Crystal; Space group; System; Theory; Remark; Ordinary low-field Hall coefficient RH for B ∥ a at 295 K (negative for electrons) [×10⁻¹⁰ m³/C]; Ordinary Hall coefficient R0 at 295 K in a weak field parallel to b (negative for electron-like carriers) [×10⁻¹⁰ m³/C]; Initial slope dρ_H/dB of the ordinary Hall resistivity at 295 K for B ∥ c (negative if electron-like) [×10⁻¹⁰ m³/C]; Orientationally averaged weak-field ordinary Hall coefficient at 295 K [×10⁻¹⁰ m³/C]
CrB-type YGe; Cmcm, #63; r²SCAN geometry, c < a < b setting; r2SCAN + Boltzmann transport with a constant relaxation time; "this method missed its lab check on Hall coefficients for a constant mean free path; a component's sign depends on the scattering that is assumed; so anisotropic that a polycrystal's value can lie far from the mean"; -0.012; 6.23; 8.50; 4.91